Computed values

| Formula | Space group | System | Functional | Result |
|---|---|---|---|---|
| CuRhS2 | R-3m | - | HSE06+SOC | Seebeck coefficient Sa of the undoped material at 900 K -664 μV/K; undoped thermopower at 900 K with ∇T along c -388 μV/K |
| LiSr3SbO6 | R-3c | valence-band holes | r2SCAN+SOC | S at carrier concentration 1e+18 cm⁻³ and T = 300 K 699 μV/K; S at carrier concentration 1e+19 cm⁻³ and T = 300 K 501 μV/K; S at carrier concentration 1e+20 cm⁻³ and T = 300 K 305 μV/K; S at carrier concentration 1e+21 cm⁻³ and T = 300 K 126 μV/K |